Relaxed structures from a DFT study of the reaction InCl3(g) → InCl2* + Cl* (dissociative adsorption) at the two atoms of one dimer (bare Ge and bare Ge) on otherwise H-covered Ge(001)-2×1

They can include metastable forms and reference structures, such as a clean host or a free molecule. Learned potentials proposed many of the starting structures, and made any amorphous part.

A slab (Cl3Ge112H46In), relaxed in r2SCAN+rVV10 with the first 64 atoms held:
162
Lattice="16.001 0 0 0 16.001 0 0 0 27.5" pbc="T T F"
H 2 0.829 6
H 6 0.829 6
H 10.001 0.829 6
H 14.001 0.829 6
H 2 3.171 6
H 6 3.171 6
H 10.001 3.171 6
H 14.001 3.171 6
H 2 4.829 6
H 6 4.829 6
H 10.001 4.829 6
H 14.001 4.829 6
H 2 7.171 6
H 6 7.171 6
H 10.001 7.171 6
H 14.001 7.171 6
H 2 8.83 6
H 6 8.83 6
H 10.001 8.83 6
H 14.001 8.83 6
H 2 11.172 6
H 6 11.172 6
H 10.001 11.172 6
H 14.001 11.172 6
H 2 12.83 6
H 6 12.83 6
H 10.001 12.83 6
H 14.001 12.83 6
H 2 15.172 6
H 6 15.172 6
H 10.001 15.172 6
H 14.001 15.172 6
Ge 2 2 7
Ge 6 2 7
Ge 10.001 2 7
Ge 14.001 2 7
Ge 2 6 7
Ge 6 6 7
Ge 10.001 6 7
Ge 14.001 6 7
Ge 2 10.001 7
Ge 6 10.001 7
Ge 10.001 10.001 7
Ge 14.001 10.001 7
Ge 2 14.001 7
Ge 6 14.001 7
Ge 10.001 14.001 7
Ge 14.001 14.001 7
Ge 0 2 8.414
Ge 4 2 8.414
Ge 8.001 2 8.414
Ge 12.001 2 8.414
Ge 0 6 8.414
Ge 4 6 8.414
Ge 8.001 6 8.414
Ge 12.001 6 8.414
Ge 0 10.001 8.414
Ge 4 10.001 8.414
Ge 8.001 10.001 8.414
Ge 12.001 10.001 8.414
Ge 0 14.001 8.414
Ge 4 14.001 8.414
Ge 8.001 14.001 8.414
Ge 12.001 14.001 8.414
Ge 4.033 0 9.825
Ge 7.969 0 9.824
Ge 12.032 0 9.824
Ge 15.97 0 9.823
Ge 4.027 3.999 9.82
Ge 7.966 4 9.822
Ge 12.033 4 9.822
Ge 15.972 3.999 9.82
Ge 4.031 8 9.823
Ge 7.971 8.001 9.825
Ge 12.033 8 9.825
Ge 15.971 8.001 9.822
Ge 4.027 12.002 9.82
Ge 7.966 12.001 9.822
Ge 12.033 12.001 9.822
Ge 15.972 12.002 9.82
Ge 9.999 3.994 11.146
Ge 9.999 12.007 11.146
Ge 2 0 11.151
Ge 10 0 11.151
Ge 1.999 3.999 11.151
Ge 2 8 11.152
Ge 10.002 8 11.157
Ge 1.999 12.002 11.151
Ge 6.002 0 11.326
Ge 14.002 0 11.32
Ge 5.994 3.992 11.316
Ge 14.005 3.994 11.316
Ge 6.001 8 11.322
Ge 14.003 8 11.322
Ge 5.994 12.009 11.316
Ge 14.005 12.006 11.316
Ge 2 1.999 12.515
Ge 10 1.999 12.516
Ge 1.999 5.999 12.514
Ge 10.004 5.993 12.516
Ge 1.999 10.001 12.514
Ge 10.004 10.007 12.516
Ge 2 14.001 12.515
Ge 10 14.001 12.516
Ge 6.001 2 12.791
Ge 14.002 1.998 12.784
Ge 5.98 5.992 12.774
Ge 14.014 5.993 12.775
Ge 5.98 10.009 12.774
Ge 14.014 10.008 12.775
Ge 6.001 14.001 12.791
Ge 14.002 14.002 12.784
Ge 0.118 2 14.075
Ge 3.88 2 14.077
Ge 8.123 2 14.08
Ge 11.884 1.998 14.072
Ge 8.095 5.94 14.063
Ge 0.121 5.998 14.076
Ge 3.874 5.998 14.08
Ge 11.902 5.97 14.067
Ge 0.121 10.003 14.076
Ge 3.874 10.002 14.08
Ge 11.903 10.03 14.067
Ge 8.095 10.061 14.063
Ge 0.118 14.001 14.075
Ge 3.88 14 14.076
Ge 8.123 14.001 14.08
Ge 11.883 14.001 14.072
Ge 8.831 8.001 15.153
Ge 0.751 0 15.337
Ge 3.246 -0.001 15.338
Ge 8.758 0 15.34
Ge 11.253 -0.001 15.336
Ge 0.748 3.998 15.34
Ge 3.244 3.997 15.341
Ge 0.748 8 15.338
Ge 3.245 8 15.341
Ge 11.329 8 15.305
Ge 0.748 12.002 15.34
Ge 3.244 12.003 15.341
Ge 8.772 3.983 15.365
Ge 11.266 3.989 15.357
Ge 8.772 12.018 15.365
Ge 11.266 12.011 15.357
H 0.213 -0.001 16.777
H 3.784 0 16.778
H 8.221 0 16.78
H 11.793 0 16.775
H 0.203 4.002 16.778
H 3.784 4.001 16.78
H 8.217 4.003 16.796
H 11.813 3.994 16.789
H 0.199 8 16.775
H 3.785 8 16.78
H 0.205 11.997 16.778
H 3.784 12.001 16.781
H 8.217 11.996 16.795
H 11.812 12.008 16.789
Cl 8.371 8 17.398
In 11.104 8 17.893
Cl 11.289 6.024 19.147
Cl 11.29 9.972 19.152

A slab (Cl3Ge112H46In), relaxed in r2SCAN+rVV10 with the first 64 atoms held:
162
Lattice="16.001 0 0 0 16.001 0 0 0 27.5" pbc="T T F"
H 2 0.829 6
H 6 0.829 6
H 10.001 0.829 6
H 14.001 0.829 6
H 2 3.171 6
H 6 3.171 6
H 10.001 3.171 6
H 14.001 3.171 6
H 2 4.829 6
H 6 4.829 6
H 10.001 4.829 6
H 14.001 4.829 6
H 2 7.171 6
H 6 7.171 6
H 10.001 7.171 6
H 14.001 7.171 6
H 2 8.83 6
H 6 8.83 6
H 10.001 8.83 6
H 14.001 8.83 6
H 2 11.172 6
H 6 11.172 6
H 10.001 11.172 6
H 14.001 11.172 6
H 2 12.83 6
H 6 12.83 6
H 10.001 12.83 6
H 14.001 12.83 6
H 2 15.172 6
H 6 15.172 6
H 10.001 15.172 6
H 14.001 15.172 6
Ge 2 2 7
Ge 6 2 7
Ge 10.001 2 7
Ge 14.001 2 7
Ge 2 6 7
Ge 6 6 7
Ge 10.001 6 7
Ge 14.001 6 7
Ge 2 10.001 7
Ge 6 10.001 7
Ge 10.001 10.001 7
Ge 14.001 10.001 7
Ge 2 14.001 7
Ge 6 14.001 7
Ge 10.001 14.001 7
Ge 14.001 14.001 7
Ge 0 2 8.414
Ge 4 2 8.414
Ge 8.001 2 8.414
Ge 12.001 2 8.414
Ge 0 6 8.414
Ge 4 6 8.414
Ge 8.001 6 8.414
Ge 12.001 6 8.414
Ge 0 10.001 8.414
Ge 4 10.001 8.414
Ge 8.001 10.001 8.414
Ge 12.001 10.001 8.414
Ge 0 14.001 8.414
Ge 4 14.001 8.414
Ge 8.001 14.001 8.414
Ge 12.001 14.001 8.414
Ge 4.029 0 9.822
Ge 7.961 0 9.824
Ge 12.029 0 9.823
Ge 15.971 0 9.822
Ge 4.032 4 9.823
Ge 7.964 4.006 9.831
Ge 12.038 3.999 9.817
Ge 15.982 3.999 9.819
Ge 4.028 8 9.825
Ge 7.947 8.001 9.824
Ge 12.033 8 9.818
Ge 15.981 8.001 9.822
Ge 4.032 12.001 9.822
Ge 7.964 11.995 9.831
Ge 12.039 12.002 9.817
Ge 15.982 12.002 9.819
Ge 9.995 0 11.145
Ge 10.013 3.99 11.146
Ge 9.993 8 11.132
Ge 10.013 12.011 11.146
Ge 1.999 0 11.151
Ge 2.005 4.004 11.155
Ge 2.003 8 11.162
Ge 2.005 11.998 11.155
Ge 5.993 0 11.325
Ge 13.999 0 11.316
Ge 5.991 4.005 11.333
Ge 14.009 3.985 11.305
Ge 5.985 8 11.34
Ge 14.003 8.001 11.306
Ge 5.991 11.996 11.333
Ge 14.009 12.016 11.305
Ge 2 2 12.512
Ge 9.993 1.995 12.515
Ge 2.015 5.999 12.525
Ge 9.956 6.01 12.506
Ge 2.016 10.002 12.524
Ge 9.957 9.99 12.506
Ge 2 14.001 12.512
Ge 9.993 14.006 12.515
Ge 14.036 5.991 12.749
Ge 14.036 10.01 12.749
Ge 5.988 2 12.789
Ge 14.005 1.996 12.781
Ge 5.968 6 12.807
Ge 5.969 10.001 12.807
Ge 5.988 14.001 12.789
Ge 14.005 14.005 12.781
Ge 11.927 5.922 14.041
Ge 11.928 10.079 14.042
Ge 0.117 1.999 14.071
Ge 3.871 2.006 14.083
Ge 8.109 2.002 14.074
Ge 11.882 1.991 14.063
Ge 0.122 5.994 14.067
Ge 3.868 6.007 14.126
Ge 8.087 6.005 14.086
Ge 0.123 10.007 14.067
Ge 3.868 9.993 14.126
Ge 8.088 9.997 14.085
Ge 0.118 14.002 14.071
Ge 3.871 13.995 14.083
Ge 8.109 13.999 14.074
Ge 11.882 14.011 14.063
Ge 11.085 8 14.948
Ge 0.748 0 15.333
Ge 3.243 0 15.336
Ge 8.744 0 15.335
Ge 11.24 0 15.337
Ge 0.743 3.996 15.335
Ge 8.718 4.004 15.346
Ge 11.207 3.971 15.335
Ge 0.722 8.001 15.324
Ge 0.744 12.005 15.336
Ge 8.718 11.997 15.346
Ge 11.207 12.031 15.336
Ge 3.237 3.995 15.363
Ge 3.211 8.001 15.384
Ge 8.651 8.001 15.4
Ge 3.238 12.006 15.362
H 0.144 8 16.749
H 0.203 0 16.771
H 3.774 0.001 16.779
H 8.214 -0.001 16.777
H 11.785 0.001 16.775
H 0.18 3.998 16.766
H 3.746 3.964 16.807
H 8.228 3.99 16.797
H 11.796 4.026 16.753
H 3.668 8.002 16.839
H 0.181 12.001 16.766
H 3.748 12.038 16.807
H 8.228 12.009 16.797
H 11.796 11.977 16.753
Cl 5.933 6.055 17.258
Cl 5.937 9.941 17.278
In 7.301 7.995 17.65
Cl 8.354 7.979 19.741
